Computed values

| Compound | Symmetry | Case | Functional | Remark | Result |
|---|---|---|---|---|---|
| hydroxylated α-Al2O3(0001), with 15.3 bridging OH per nm² | - | band of the O-H stretch of hydrogen-bonded OH bonded to three Al (one mode per cell) at the reacting site after the step O-SiMe3* + AlMe3 → O-AlMe2* + SiMe4 (earlier: SiMe3(NMe2) binds at O-H and loses NMe2 as HNMe2), 1.4 nm² cell | PBEsol | such values missed their lab check in r2SCAN+rVV10; the product may have lower forms | harmonic frequency 3026 1/cm |
| insertion channel of the gas-phase SiF2 + SiH2I2 reaction leading to SiH2ISiF2I | - | - | ωB97X-D3(BJ) | - | entropy of the singlet transition state relative to the separated reactants at 298 K and 1 bar -164.0 J/(mol K); vibrational zero-point component of Δ‡H on the singlet PES referenced to the separated reactants 4.0 kJ mol⁻¹ |
| Si2CN4 | Aea2 | Be on Si's site | r²SCAN with HSE06 band edges + a polaron self-interaction correction | the host's gap may be too narrow | (-1/-2) CTL above the VBM 2.54 eV; (-1/-2) CTL below the CBM 3.23 eV |
| NF3 on bare beta-Si3N4(0001) | - | coverage 0.67 × 10¹⁴ cm⁻², molecular state | r²SCAN+rVV10 | not checked against measurements; the surface is metastable, as it has a lower form; at best metastable, as a reacted form is lower in r2SCAN+rVV10 | E_ads (negative for stable adsorption) -0.66 eV |